Simulation summary

Compound, Symmetry, System, Method, "Median v_g (heat carriers, highest-κ direction) [km s⁻¹]", Median heat-carrier lifetime in the most thermally conductive direction [ps]
orthorhombic Eu2TiO5, "Pnma, No. 62", at 600 kelvin, r2SCAN meta-GGA, 2.6, 5.9